First-principles data

Crystal  Symmetry  Case  Method  Remark  Surface energy [J/m2]
AlB2P2As  C2  (100) surface, 10.3 Å film  HSE06  -  1.29
monoclinic ScMo5 (100)  C2/m, no. 12  4.8 Å thick layer  PBEsol  -  3.59
TaCo5  Cmmm  (100) surface, 7.1 Å film  EAM (force field)  -  2.15
tetragonal WRh3 (100)  I4/mmm, no. 139  9.5 Å thick layer  r2SCAN+SOC  doubtful: it includes the strain energy of another functional's geometry  2.95
orthorhombic ZnO (001)  Pnma, no. 62  5.2 Å thick layer  LDA  doubtful: it includes the strain energy of another functional's geometry  0.69
orthorhombic ZnTiO3 (110)  Cmc2_1, no. 36  11.8 Å thick layer  HISS  doubtful: it includes the strain energy of another functional's geometry  1.16
orthorhombic Ga2Al3PAs4 (100)  Imm2, no. 44  8.0 Å thick layer  LDA  doubtful: it includes the strain energy of another functional's geometry  0.89
cubic ScPtPdIn (110)  F-43m, no. 216  9.2 Å thick layer  BLYP  doubtful: it includes the strain energy of another functional's geometry  0.75